DFT results

rhombohedral aluminum azide (space group R32) | DD-RSH-CAM | calculated excess of the least direct gap over the band gap by DD-RSH-CAM 0.33 eV
wurtzite zinc oxide | DD-RSH-CAM with spin-orbit coupling | calculated excess of the least direct gap over the band gap by DD-RSH-CAM 0.00 eV
AgBSe2 (space group I-42d) | DD-RSH-CAM with spin-orbit coupling | calculated excess of the least direct gap over the band gap by DD-RSH-CAM 0.01 eV
tetragonal aluminum thiophosphate (space group P-42c) | DD-RSH-CAM | calculated excess of the least direct gap over the band gap by DD-RSH-CAM 0.40 eV